Calculated properties

crystal, case, method, remark, result
"hydroxylated α-Al2O3(0001), with 15.3 bridging OH per nm²", "band of the C-C stretch of CH bonded to two C (mixed with the Si-C stretch of C bonded to two C and Si; bend of CH bonded to two C; the 3rd highest in wavenumber of 3 such; one mode per cell) at the reacting site after the step O-H* + SiPh(OMe)3 → O-SiPh(OMe)2* + MeOH, 1.4 nm² cell", DFT-PBEsol, the product may have lower forms, average length of the bonds undergoing the stretching vibration 1.402 Å
transition state for conversion of TiCl3I and HI into TiCl2I2 and HCl by homogeneous vapor-phase protonolysis, singlet-state reaction, ωB97X-D3(BJ), -, Ti···Cl separation in the bond undergoing cleavage 2.41 Å; order of the breaking titanium-chlorine bond from Mayer analysis 0.71; H···I separation in the bond undergoing cleavage 1.83 Å; order of the breaking hydrogen-iodine bond from Mayer analysis 0.52; incipient Ti–I bond distance 2.85 Å; Mayer bond order of the incipient Ti···I bond 0.65